Calculations on the (010) Pd7Ga3 surface (#12) (4.1 Å thick film) with r2SCAN (remark: doubtful: it includes the strain energy of another functional's geometry) yield a specific surface energy of 1.53 J m-2.
Calculations on HfMo2TiO8 (#10) with PBEsol (remark: doubtful) yield a max. atomic spin moment m_s of 1.553 μB.
Calculations on WTeS (C2/m) with PBE+D3(BJ) (remark: doubtful: the result may have an error that comes from the set-up or the analysis) yield a conduction-band effective mass of 0.49 m₀.
With PBE, we obtain for YAuGe (#186) (remark: doubtful) a N(E) within ~0.2 eV of E_F of 0.141 states/eV per atom.
With PBEsol, we obtain for the (100) InGaN2 surface (#31) (5.0 Å thick film) a valence band maximum below the vacuum level of 5.36 eV.
Calculations on SrCaTi2O6 (#123) with PBE yield a cell volume per atom of 11.9 Å3/atom.
With PBE, we obtain for Rb2CaSnCl5Br (Amm2) (remark: doubtful: it includes the strain energy of another functional's geometry) a ΔH_f of -1.81 eV/atom.
With PBEsol, we obtain for MgCdZnO3 (#44) a θ_D from elastic constants of 340.2 K and a hole effective mass (harmonic mean over directions) of 0.536 m₀.
With optB88-vdW, we obtain for a sheet of TiSnSe4 (P2/m) (1 layer) an electron work function of 5.89 eV.
When Se (P3121) is measured, the mean surface energy is 0.291 J/m² (sessile drop). Calculations on the (110) Se surface (#55) (7.2 Å thick film) with PBEsol (remark: doubtful: differences from other cells or methods may come from unequal k-meshes, smearings or other settings) yield a specific surface energy of 0.14 J m-2.
With PBEsol, we obtain for MnBiFeRuO6 (#146) (remark: not the ground state) a magnetic moment of 0.80 μB/atom.
With PBE, we obtain for PtRu2GaAl2 (Cmmm) a DOS at the Fermi level of 0.219 states/eV per atom.
Calculations on a sheet of Bi3SbSeTe5 (#8) (2 ML) with r2SCAN+rVV10 (remark: doubtful) yield a hole effective mass (harmonic mean over directions) of 2.037 m₀.
With HSE06, we obtain for the (11-20) GaAlN2 surface (#160) (9.4 Å thick film) a computed direct band gap of 3.404 eV.
With PET-OMat-S (machine-learned potential), we obtain for the (110) RuNiSi2 surface (#123) (6.2 Å thick film) a specific surface energy of 0.95 J m-2.
Calculations on the (010) surface of TiNiAl4 (Amm2) (5.9 Å film) with rSCAN (remark: doubtful: it includes the strain energy of another functional's geometry) yield a specific surface energy of 1.63 J m-2.
Calculations on In2Ga4P3As3 (#1) with PET-OMat-S (machine-learned potential) yield a θ_D from elastic constants of 315.6 K.
Calculations on the C_i⁰ defect in Ti2CN (#166) (28-atom supercell, referenced to the pure elements) with PET-OMat-S (machine-learned potential) yield an energy of formation of 5.39 eV.
Calculations on HgZn5Te6 (#8) with PBEsol yield a ΔH_f of -0.36 eV/atom.
With PET-OMat-S (machine-learned potential), we obtain for TaIrCo2 (#123) a VRH shear modulus G of 154.9 GPa, a Hill-averaged Young's modulus of 387.1 GPa, a C11 of 417.5 GPa, a C12 of 224.0 GPa, a C13 of 163.2 GPa and a C33 of 390.9 GPa.
With PBE, we obtain for a sheet of In2Ga2Se3Te (remark: doubtful) a valence band maximum below the vacuum level of 5.21 eV.
With PBEsol, we obtain for SrGa2Al2 (#12) a N(E) within ~0.2 eV of E_F of 0.246 states/eV per atom.
Calculations on the (010) surface of SnSiO4 (P21212) (9.8 Å film) with SevenNet-0 (machine-learned potential) yield a specific surface energy of 0.71 J m-2.
Calculations on the (001) surface of PbBi (Fm-3m) (12.8 Å film) with PET-OMAD-S (machine-learned potential) yield a specific surface energy of 0.23 J m-2.
With rVV10, we obtain for WMoTe4 (#187) a computed width of the largest electronic gap close to E_F of 0.729 eV and a computed energy of the lowest unoccupied state relative to the highest occupied state of 0.729 eV.
Calculations on the (100) Ru4Cu3Al3 surface (#12) (21.8 Å thick film) with LDA (remark: doubtful: it includes the strain energy of another functional's geometry) yield a specific surface energy of 1.82 J m-2.
With PBE, we obtain for BaSr3Sn4O12 (P-42m) a conduction-band effective mass of 0.28 m₀.
Calculations on Ag2PdSn (Pmmn) with LDA yield a ΔH_f of -0.22 eV/atom.
With PBE, we obtain for the P_O defect (site 4 of 4) in MgZnW2O8 (#3) (on 1 of 16 sublattice sites) an average distance from the impurity site to its closest neighbour of 1.766 angstrom and a relative change in volume per atom of 14.92 %.
With r2SCAN, we obtain for the (10-10) surface of Ga5AlN6 (P31m) (14.4 Å film) a conduction band minimum below the vacuum level of 3.79 eV.
With LDA, we obtain for the Ge_i⁰ defect in Ge4N4OS (#8) (supercell of 30 atoms) a displacement d_max of the most displaced host atom of 0.638 angstrom.
With PBE, we obtain for the (001) surface of TaNb4N5 (I4/m) (6.5 Å film) (remark: doubtful: it includes the strain energy of another functional's geometry) a specific surface energy of 1.41 J m-2.